## CsLi2RhCl6 (R-3), at 6 GPa
HSE06 results
lowest optical phonon at the zone centre (negative if imaginary): 54.17 cm⁻¹

## PbLaAgSeTe2 (Cmcm)
HSE06 results
computed smallest direct gap: 1.765 eV